Simulation summary

Calculations on Rn (Fm-3m) with HLE16 yield a photon energy at which the absorption coefficient reaches 10 μm⁻¹ of 7.943 eV, a reflectance R at λ = 589 nm of 3.113 %, an index of refraction at 589 nm of 1.429, an Im(ñ) at 589 nm of 0.000, an index of refraction at 193 nm of 1.601 and an Im(ñ) at 193 nm of 0.000.
With GW (G₀W₀@HSE06), we obtain for monoclinic AgNCO (Pm) a photon energy at which the absorption coefficient reaches 10 μm⁻¹ of 4.266 eV, a reflectance R at λ = 589 nm of 13.47 %, an index of refraction at 589 nm of 2.159, an Im(ñ) at 589 nm of 0.000, an index of refraction at 193 nm of 2.287 and an Im(ñ) at 193 nm of 1.287.
Calculations on LiZrPtGa (F-43m) with HSE12s yield a photon energy at which the absorption coefficient reaches 10 μm⁻¹ of 2.354 eV, a reflectance R at λ = 589 nm of 45.07 %, an index of refraction at 589 nm of 5.085, an Im(ñ) at 589 nm of 0.011, an index of refraction at 193 nm of 1.828 and an Im(ñ) at 193 nm of 3.158.
With PBEsol, we obtain for rhombohedral CaNiF₆ (R3̄) (+3.6% (112̄0) biaxial strain, out-of-plane dimension fixed) a photon energy at which the absorption coefficient reaches 10 μm⁻¹ of 2.574 eV, a reflectance R at λ = 589 nm of 11.14 %, an index of refraction at 589 nm of 1.999, an Im(ñ) at 589 nm of 0.069, an index of refraction at 193 nm of 0.755 and an Im(ñ) at 193 nm of 0.012.